beta-Si3N4 (P63/m), interstitial Si, charge +1, S6 symmetry by HSE06 at r²SCAN's lattice -> interatomic distance d_Si–N from the defect Si, averaged over 6 adjacent N atoms 2.520 Å